1. α-cristobalite SiO2(101) with 4.9 single silanols per nm², band of the O-H stretch of weakly hydrogen-bonded OH bonded to Si (the higher in wavenumber of 2 such; 2 modes per cell) at the reacting site before the step O-H* + Hf(OEt)4 → O-Hf(OEt)3* + EtOH, 1.6 nm² cell: PBEsol average length of the stretching bonds 0.979 Å
2. gaseous In(hmds), name: (bis(trimethylsilyl)amido)indium: G0W0@ωB97X-D3(BJ)//ωB97X-D3(BJ) negative of the energy of occupied level 1 relative to vacuum, counted from the highest, degenerate levels grouped 8.3 eV
3. bare monoclinic HfO2(-111), one impact of a neutral 50 eV Kr atom, incident along the normal, on a line that passes 0.80 Å from O 1.2 Å below the top and 1.59 Å from Hf 1.2 Å below the top, slab at 0 K, depths below the host's highest atom, negative above it: r²SCAN molecular dynamics (remark: one trajectory, not a mean) r(projectile–nearest atom) at t = 1.2 fs 3.80 Å, r(projectile–nearest atom) at t = 7.3 fs 3.30 Å, r(projectile–nearest atom) at t = 13.3 fs 2.87 Å, r(projectile–nearest atom) at t = 19.4 fs 2.39 Å, r(projectile–nearest atom) at t = 25.7 fs 1.89 Å, r(projectile–nearest atom) at t = 33 fs 1.78 Å
4. diffusion of Ag along the fcc Rh Σ5 (210)[001] symmetric tilt GB: r2SCAN (remark: this method missed its lab check) activation energy for diffusion along [001] (including any defect formation energy) 2.57 eV, activation energy for diffusion along [1-20] (including any defect formation energy) 2.76 eV, activation energy in the easiest direction minus the bulk value -0.89 eV, minimum Q<sub>gb</sub> plus segregation energy, relative to lattice diffusion -1.69 eV
5. GaN, substitutional manganese on the gallium site complexed with substitutional indium on the gallium site, charge 0, spin 2, about Cs symmetry, nucleus: Ga with 4 N at 1.94 to 1.96 Å, 3.13 Å from the atom with the most spin, mean of 2 alike: HSE06 ⁶⁹Ga quadrupole coupling constant 5.04 MHz, asymmetry parameter η 0.42, spin density integrated over the atom's Voronoi cell 0.003 electrons, N<sub>s</sub>↑ − N<sub>s</sub>↓ in the atom's PAW sphere 0.002 electrons, net p-electron spin within the atom's projector augmented-wave sphere 0.002 electrons
6. bare Ge(100), with buckled dimers (p(2×2)), N atom (in NH; bonded to H, and to 2 Ge of the surface) of reacted NH (inserted into a surface Ge-Ge bond), coverage 0.78 per nm²: r²SCAN+rVV10 (remark: other products may be lower) bonded N–H distance 1.02 Å, distance from N to the nearest surface Ge atom 1.81 Å, longest N–Ge bond length to the surface 1.95 Å, vertical distance above the highest heavy atom of the adsorbate-free surface 0.4 Å
7. the product complex of the gas-phase protolysis Ru(acac)2(CO)2 + HCl → Ru(acac)Cl(CO)2 + Hacac, singlet; Hacac: acetylacetone (enol), acac: acetylacetonate: r²SCAN-D4//ωB97X-D3(BJ) (remark: not checked against measurements) enthalpy relative to the separated reactants at 298 K -40.4 kJ mol⁻¹
8. Rh in place of one Si atom 0.3 Å below the Ni/Si-terminated NiSi(111) surface, axes b < a < c, Rh relaxes off the site: RPBE on rescaled rev-vdW-DF2 geometries (remark: the same calculation in rev-vdW-DF2 missed its lab check on pure metals; a host atom moved far off its site) substitution energy of Rh for Si relative to bulk Rh and bulk Si 0.49 eV, solute segregation energy (zero at the corresponding site 4.9 Å deep, negative where this site is more stable) -1.01 eV
9. bixbyite In<sub>2</sub>O<sub>3</sub> (No. 206), indium vacancy complexed with substitutional hafnium on the indium site, charge -1, spin 1/2, on the In site with 6 O at a mean 2.18 Å and the In site with 6 O at a mean 2.19 Å, about C1 symmetry, nucleus: O with 4 In at 2.14 to 2.27 Å, 2.67 Å from the atom with the most spin: HSE06 (remark: this charge is never the stable one) a<sub>iso</sub>(¹⁷O) -3.81 MHz, ¹⁷O anisotropic HFCC A<sub>aniso</sub> (A∥ = A<sub>iso</sub> + 2A_aniso) -7.41 MHz, ¹⁷O quadrupole coupling constant 1.66 MHz, asymmetry parameter η 0.82, spin density integrated over the atom's Voronoi cell 0.038 electrons, N<sub>s</sub>↑ − N<sub>s</sub>↓ in the atom's PAW sphere 0.001 electrons
10. SiH3N(CH3)2 adsorbed on Si-terminated CoSi2(111) precovered with 5.4 Co per nm², 1.12 nm² cell: rev-vdW-DF2 (remark: this method missed its lab check on clean surfaces; an adsorbed state may be short-lived; it may split as it lands; it binds differently on the clean surface) ΔE<sub>ads</sub> relative to the clean surface (positive = weaker adsorption) -1.97 eV
11. AlN, substitutional zinc on the aluminum site complexed with substitutional zinc on the aluminum site, charge 0, spin 1, about Cs symmetry, nucleus: Zn with 4 N at 1.97 to 2.20 Å, part of the defect, 2.2 Å from the atom with the most spin: HSE06 (remark: sensitive to the k-mesh; the isotropic part lacks core polarization) ⁶⁷Zn HFC tensor eigenvalue of least magnitude -16.5 MHz, zinc-67 hyperfine interaction along the principal axis of intermediate coupling strength -29.5 MHz, ⁶⁷Zn A-tensor principal value (largest by magnitude) -30.4 MHz
12. Ru (No. 194), vacancy-mediated iridium diffusion, on Ru's site, paired with a vacancy of Ru: r2SCAN net atomic charge of Ir from Bader analysis, lowest-energy state -0.43 e, local magnetic moment on Ir in the most stable configuration 0 Bohr magnetons, relaxation volume in the lowest-energy state -3.6 Å³, d<sub>min</sub>(Ir-Ru) in the lowest-energy configuration 2.64 Å
13. CuCl surface with (110) orientation, reaction Cu(SMe2)* + SMe2(g) → Cu(SMe2)2* at a top Cu atom (originally bonded to 3 Cl), 1.60 nm² cell: HSE06-D3(BJ)//r²SCAN+rVV10 (remark: not checked against measurements; the whole slab distorted, so it may not be the real surface) ligand uptake energy (negative = exothermic) -0.84 eV
14. defective α-AlF<sub>3</sub>(01-12) surface with one AlF<sub>3</sub> added as an ad-unit, ligand transfer F* + Zn(CH3)2 → CH3* + ZnF(CH3), which hands CH3 to the added Al atom (originally bonded to 5 F), 1.92 nm² cell: ωB97M-V//r²SCAN+rVV10 (remark: not checked against measurements) energy of the most strongly bound state found relative to the separated reactants -1.77 eV, ΔE (most strongly bound state found → separated products) 2.42 eV
15. otherwise H-terminated Si(110), band of the symmetric C-H stretch of CH3 bonded to Si (one mode per cell) at the reacting site after the step SiH3CH3(g) → SiH2CH3* + H* (at two bonded surface atoms (bare Ge and bare Ge)), 1.3 nm² cell: PBEsol (remark: the product may have lower forms) average length of the stretching bonds 1.103 Å
16. C₃≡Si• defect near the nitrided SiO<sub>2</sub>/4H-SiC interface on the (0001) and (000-1) faces, 0.7 Å into the 4H-SiC from interface 1, the Si face, (0001), of 4H-SiC against nitrided SiO2, total charge 0, reaction: Si• + NH3 → Si-NH2 + H: LC-ωPBE (remark: one path at one site in one model; the bonds that change differ from those named; not checked against measurements) E<sub>TS</sub> − E<sub>FS</sub> 0.53 eV
17. ZrB<sub>2</sub> (No. 191), cleavage along the (10-11) plane, AlB2-type structure, cut between atomic planes 1.45 Å apart, with B outermost on both sides: PBEsol on rescaled r²SCAN geometries (remark: not checked against measurements) relaxed W<sub>sep</sub> (1×1 cell, total for the two surfaces) 6.36 J/m^2, rigid decohesion energy (sum over both surfaces, no relaxation) 6.78 J/m^2, rigid-block cohesive strength estimated at the separation of maximum traction in r2SCAN 50.4 GPa
18. gaseous Mo(NtBu)(NH2), name: amido(tert-butylimido)molybdenum: G0W0@ωB97X-D3(BJ)//ωB97X-D3(BJ) (remark: not checked against measurements) negative of the energy of occupied level 19 relative to vacuum, counted from the highest, degenerate levels grouped 15.9 eV, negative of the energy of occupied level 20 relative to vacuum, counted from the highest, degenerate levels grouped 17.5 eV, negative of the energy of occupied level 21 relative to vacuum, counted from the highest, degenerate levels grouped 22.2 eV, negative of the energy of occupied level 22 relative to vacuum, counted from the highest, degenerate levels grouped 22.6 eV, negative of the energy of occupied level 23 relative to vacuum, counted from the highest, degenerate levels grouped 25.5 eV, negative of the energy of occupied level 24 relative to vacuum, counted from the highest, degenerate levels grouped 26.5 eV
19. bare β-Ga<sub>2</sub>O<sub>3</sub> (010) surface, Mo atom (in ClMoO2; bonded to 2 O and Cl, and to 2 O of the surface) of reacted MoO2Cl2 (split into ClMoO2 (on Ga and O) and Cl (on Ga)), coverage 0.73 per nm²: HSE06 ΔSCF on r²SCAN+rVV10 geometries (remark: not checked against measurements; the surface is metastable, as it has a lower form; other products may be lower; less sure, as electrons probably drifted into a level that the hole pulls down; less sure for a transition metal in a compound) Mo 3d5/2 core-electron binding energy shift (ΔCEBE) from Mo attached to 2 O and 2 Cl in an isolated MoO<sub>2</sub>Cl<sub>2</sub> molecule -1.02 eV
20. Pd at the coincidence boundary between Cu (111) and 3C-SiC (-1-1-1) terminated by C, one solute atom per 0.72 nm², matched at 13:9 surface cells, rotated by 13.9°, SiC strained by -1.4% and -1.4%: PBEsol (remark: the same calculation in r2SCAN missed its lab check; an idealized interface, with no sites tried inside the SiC; includes a transfer of charge that parted faces wouldn't have) Rice-Wang change in work of separation per solute atom, solute on the SiC fracture surface (negative if embrittling) 0.49 eV
21. C (No. 227), substitutional nitrogen dopant complexed with a substitutional magnesium dopant, in its lowest form at each charge: r2SCAN (+/0) donor level above the valence band 0.90 eV, linear pressure coefficient of ε(+1/0) − E<sub>VBM</sub> 0 meV/GPa, d[E<sub>C</sub> − ε(+1/0)]/dP 5 meV/GPa
22. cubic BN, substitutional carbon on the nitrogen site complexed with substitutional beryllium on the boron site, charge -1, spin 1/2, about C3v symmetry, nucleus: B with 1 C at 1.55 Å and 3 N at 1.57 to 1.59 Å, 1.55 Å from the atom with the most spin, mean of 3 alike: PBEsol on HSE06 geometries isotropic component of the boron-11 hyperfine interaction -10.1 MHz, dipolar hyperfine coupling T of ¹¹B (A∥ = a<sub>iso</sub> + 2T) 2.73 MHz, boron-11 quadrupole coupling constant (QCC) -1.55 MHz, spin density integrated over the atom's Voronoi cell 0.010 electrons
23. initially bare Mo(100), then modified (added F: 10.1 per nm²), recoil ejection of Mo from the surface, kick along the outward normal to the Mo atom, which has 9 Mo-Mo and 2 Mo-F bonds to the surface and lies 1.43 Å below the highest atom, 0.79 nm² cell at 0 K, one trajectory after a recoil of 9.609 eV: r²SCAN molecular dynamics ΔE<sub>pot</sub>(t = 13.73 fs) 1.88 eV, ΔE<sub>pot</sub>(t = 26.35 fs) 2.24 eV, ΔE<sub>pot</sub>(t = 43.23 fs) 3.84 eV, ΔE<sub>pot</sub>(t = 61.49 fs) 5.19 eV, ΔE<sub>pot</sub>(t = 77.41 fs) 5.22 eV, ΔE<sub>pot</sub>(t = 97.03 fs) 5.63 eV
24. bare monoclinic ZrO2(-111), Si atom (in C3H9OSi; bonded to O and 3 C) of reacted SiMe3(OH) (split into C3H9OSi (on Zr) and H (on O)), coverage 0.75 per nm²: r²SCAN ΔSCF on r²SCAN+rVV10 geometries (remark: its lab check passed, but had no case like this; other products may be lower) E<sub>B</sub>(Si 2p3/2) (adsorbate-free surface E<sub>vac</sub> = 0, calibrated to one experimental line) 105.41 eV
25. AlCl3 adsorbed on F-precovered (13.0 nm⁻²) Al-terminated RuAl(100), in-plane cell area 1.07 nm²: r²SCAN+rVV10//rev-vdW-DF2 (remark: the same calculation in rev-vdW-DF2 missed its lab check on clean surfaces; the surface itself rearranges; the layer rearranges into a higher form than its reference, and a lower one may exist; it binds differently on the clean surface) ΔE<sub>ads</sub> relative to the clean surface (positive = weaker adsorption) 0.90 eV
26. reaction NbCl<sub>5</sub>* → NbCl<sub>4</sub>* + Cl* on Si-terminated NbSi<sub>2</sub>(10-12) precovered with 3.3 N(CH<sub>3</sub>)<sub>2</sub> per nm², 1.53 nm² cell: r²SCAN+rVV10//rev-vdW-DF2 (remark: the same calculation in rev-vdW-DF2 missed its lab check on clean surfaces' barriers; the saddle has no imaginary mode on a rigid slab; the surface itself rearranges; the layer rearranges into a higher form than its reference, and a lower one may exist; the search may have missed a lower arrangement of the layer) E<sub>a</sub>,app (from the gas-phase reactant) -1.50 eV, change in apparent activation energy relative to the clean surface, both measured from the gas phase 1.07 eV
27. HfZrO4 (Pc), La on Hf's site next to W on Hf's site, polar orthorhombic phase, Hf and Zr in alternate (001) planes, charge -1, spin 1, about C1 symmetry, nucleus: O with 1 W at 2.07 Å, 1 Hf at 2.14 Å and 1 Zr at 2.15 Å, 2.07 Å from the atom with the most spin: r²SCAN on HSE06 geometries (remark: the sign means little, as η is near 1) ¹⁷O quadrupole coupling constant 2.58 MHz
28. reaction Ir(PF3)* → Ir* + PF3* on Si-terminated IrSi(011) (axes b < a < c) precovered with 10.2 P per nm², 1.57 nm² cell: RPBE//rev-vdW-DF2 (remark: this method puts whole depositions too far uphill; the surface itself rearranges; the layer rearranges into a higher form than its reference, and a lower one may exist; an adsorbed state may be short-lived) reaction energy with each species adsorbed separately 1.60 eV
29. zincblende SiC, substitutional copper on the carbon site, neutral, 3 unpaired electrons: PBEsol (partly with r²SCAN force constants) + T-matrix (remark: not checked against measurements; leaves out scattering by the defect's spin or reorientation; from a small supercell, whose images affect the defect strongly) frequency of the lowest phonon-scattering resonance, sharp or broad, determined from scattering phase shifts 3.7 THz
30. (10-10) surface of β-Si<sub>3</sub>N<sub>4</sub> bearing 4.5 NH<sub>2</sub> and 4.5 NH per square nanometer, band of the Si-N stretch of NH2 bonded to Si (mixed with the antisymmetric Si-N stretch of NH bonded to two Si; 4 modes per cell) at the reacting site before the step N-H* + Hf(NMe2)4 → N-Hf(NMe2)3* + HNMe2, 1.3 nm² cell: rev-vdW-DF2 (remark: not checked against measurements) absolute IR intensity A per cell (E-field perpendicular to the surface) 120 km/mol
31. In-Ga-O in the amorphous phase (In:Ga at. ratio 3:1), In atom (bonded to 6 O; 3.90 Å from the defect) at an O vacancy holding one H (charge +1; as H on metal; the missing O was bonded to 4 In; nearest metals In at 1.9 Å, In at 2.3 Å, In at 2.6 Å, In at 2.8 Å and In at 3.3 Å): LAK on r²SCAN geometries (remark: such values missed their lab check, which had only other elements; a learned potential made the glass) ¹¹⁵In nuclear quadrupole coupling constant (C_Q) -294 MHz
32. non-crystalline In–Ga–Zn oxide with [In]:[Ga]:[Zn] = 2:1:1, In atom (bonded to 7 O; 2.95 Å from the defect) at interstitial H (charge -1; as a hydroxyl; nearest metals Ga at 2.2 Å, Zn at 2.3 Å, In at 2.4 Å, In at 3.0 Å and In at 3.0 Å): HSE06 on r²SCAN geometries (remark: such values missed their lab check, which had only other elements; a learned potential made the glass; it may ionize in a larger cell; metals trap two of the electrons, and in HSE06 such forms are almost never as stable as charge +1) ¹¹⁵In nuclear quadrupole coupling constant (C_Q) -339 MHz